r²SCAN+rVV10 run on low-cristobalite SiO2(101) carrying 4.9 single (Q³) SiOH groups per 100 Å², reaction O-H* + Ti(C5Me5)(OMe)3 → O-Ti(OMe)3* + C5Me5H (first ligand exchange), 1.63 nm² cell finished: ΔZPE‡ relative to the adsorbed pre-reaction complex = -0.13 eV, ΔZPE (separated reactants → transition state) = -0.12 eV, ZPE(adsorbed pre-reaction complex) − ZPE(separated reactants) = 0.01 eV, zero-point contribution to the reaction energy, with reactants and products each at infinite separation = 0.02 eV